Calculated properties

When NbPtSe2Te2 (P-3m1) is calculated with HLE17, the near-Fermi-level density of states (DOS, window half-width ≈ 0.2 eV) is 0.434 states/eV per atom.

We ran mBEEF on Mn2CoAuSb2 (P-4m2) and found that its near-Fermi-level density of states (DOS, window half-width ≈ 0.2 eV) is 0.383 states/eV per atom, its spin polarisation near the Fermi level is 38.88 % and its largest single-site spin moment (m_max) is 4.058 μ_B.

We ran MS-PBEl on BaRuPF (P4/nmm) (+2% uniaxial strain along [100]) and found that its near-Fermi-level density of states (DOS, window half-width ≈ 0.2 eV) is 0.279 states/eV per atom.

We ran DFT (r2SCAN) on FeCoPd2 (Pmmm) and found that its near-Fermi-level density of states (DOS, window half-width ≈ 0.2 eV) is 0.666 states/eV per atom, its avg. Fermi velocity vF is 4.158 10⁵ m/s, its spin polarisation near the Fermi level is -62.10 % and its largest single-site spin moment (m_max) is 3.223 μ_B.

When Cr6PdGa (Pm-3) is calculated with MS-B86bl, the near-Fermi-level density of states (DOS, window half-width ≈ 0.2 eV) is 0.888 states/eV per atom.

We ran optB88-vdW on V7Mo2 (C2/m) and found that its near-Fermi-level density of states (DOS, window half-width ≈ 0.2 eV) is 1.397 states/eV per atom.

We ran DFT (PBEsol) on Pt3AuZn4 (P4/mmm) (+1.5% uniaxial strain along [100]) and found that its near-Fermi-level density of states (DOS, window half-width ≈ 0.2 eV) is 0.243 states/eV per atom, its energy difference ΔE with respect to the unstrained lattice is 1.231 meV per atom and its uniaxial stress σ (positive in tension) is 1.972 GPa.

When MnIn2AlO6 (R3) is calculated with AM05, the near-Fermi-level density of states (DOS, window half-width ≈ 0.2 eV) is 0.379 states/eV per atom, the spin polarisation near the Fermi level is 100 % and the largest single-site spin moment (m_max) is 3.572 μ_B.

We ran DFT (r2SCAN) on Fe4Ga3Si (Im-3m) and found that its near-Fermi-level density of states (DOS, window half-width ≈ 0.2 eV) is 0.830 states/eV per atom, its spin polarisation near the Fermi level is -60.20 % and its largest single-site spin moment (m_max) is 2.116 μ_B.

We ran DFT-LDA on L11 PtCu (R-3m) (biaxially strained by -0.8% in the (10-10) plane) and found that its near-Fermi-level density of states (DOS, window half-width ≈ 0.2 eV) is 0.402 states/eV per atom, its avg. Fermi velocity vF is 7.747 10⁵ m/s, its energy difference ΔE with respect to the unstrained lattice is 2.119 meV per atom and its average in-plane stress (tensile positive) is -3.186 GPa.

We ran DFT (r2SCAN) on NiAl3 (Pmmm) ((001)-plane biaxial strain: +1.6%, cell clamped out of plane) and found that its near-Fermi-level density of states (DOS, window half-width ≈ 0.2 eV) is 0.393 states/eV per atom, its avg. Fermi velocity vF is 7.746 10⁵ m/s, its energy difference ΔE with respect to the unstrained lattice is 5.504 meV per atom and its average in-plane stress (tensile positive) is 3.898 GPa.

When YTiPt6 (P4/mmm) (shear strain of +1.12% between the [110] and [001] directions) is calculated with hybrid DFT (HSE06), the near-Fermi-level density of states (DOS, window half-width ≈ 0.2 eV) is 0.337 states/eV per atom, the energy difference ΔE with respect to the unstrained lattice is 0.721 meV per atom and the shearing stress (τ) is 1.295 GPa.